Computed values

PBEsol run on 180° domain wall of (010) orientation in HfO2 in its polar orthorhombic Pca2_1 structure, with the tetragonal pattern kept and the polar layers shifted by half a cell, at -3% biaxial strain across the polar axis (remark: not checked against measurements) finished: DW energy = 437.3 mJ/m², barrier for the whole wall to move one step, with oxygen staying in its cation tetrahedron = 103.9 mJ/m², ΔP across the wall (O staying in its cation tetrahedron) = 127.2 μC cm⁻²
r2SCAN+rVV10 run on 180° domain wall of (010) orientation in ZrO2 in its polar orthorhombic Pca2_1 structure, with the tetragonal pattern reversed and the polar layers in register, which is locally Pbca, at -2% biaxial strain across the polar axis (remark: not checked against measurements) finished: DW energy = -60.8 mJ/m², barrier per unit wall area for the whole wall to advance one step, oxygen through the cation plane = 160.4 mJ/m², field that removes the barrier for the whole wall to move at 0 K (with oxygen crossing the cation plane) = 10 MV/cm, polarization change across the domain wall, with oxygen crossing the cation plane = 128.9 μC cm⁻², expansion perpendicular to the domain wall = -4 pm